{"compound": "Zn3Cd3S2Te4", "space_group": "Cm, #8", "system": "+0.5% biaxial strain in the (001) plane", "method": "PET-OMAD-S (machine-learned potential)", "lowest optical phonon frequency at Γ (imaginary shown as negative) [cm^-1]": 22.10}
{"compound": "Sn5Si2C", "space_group": "P3m1, #156", "system": "at 8 GPa", "method": "r2SCAN meta-GGA", "lowest optical phonon frequency at Γ (imaginary shown as negative) [cm^-1]": 25.11}